1. orthorhombic Ag3Te2Se (Immm): r²SCAN distance between the nearest silver and selenium atoms 2.76 Å, distance between the nearest silver and tellurium atoms 2.85 Å
2. monoclinic Ba4RhO (P2/m): r2SCAN+rVV10 distance between the nearest barium and oxygen atoms 2.72 Å, distance between the nearest barium and rhodium atoms 2.90 Å